DFT results

| compound | functional | remark | interfacial energy of the grain boundary [J m-2] |
|---|---|---|---|
| Σ59 (7-13) symmetric [11-2] tilt boundary in fcc aluminum | RPBE | the same calculation in r2SCAN missed its lab check | 0.488 |